orthorhombic AuYRbTe3 (Cmcm) | r2SCAN+rVV10 | formation energy: -1.07 eV/atom
orthorhombic PaPdRbTe3 (Cmcm) | r2SCAN+rVV10 | formation energy: -1.05 eV/atom
rhombohedral ZnMo2C (R3m) | r2SCAN meta-GGA | formation energy: -0.02 eV/atom
TiGe2O6 (C2/c) | r2SCAN meta-GGA | formation energy: -2.27 eV/atom
SrIr2GaSn (P4/nmm) | r2SCAN meta-GGA | formation energy: -0.57 eV/atom
orthorhombic Co5Fe2Si (Pbam) | r2SCAN meta-GGA | formation energy: -0.17 eV/atom
orthorhombic Ba5SiBi2 (Pnma) | r2SCAN+rVV10 | formation energy: -0.95 eV/atom
cubic plutonium telluride (Pm-3m) | r2SCAN+rVV10 | formation energy: -1.42 eV/atom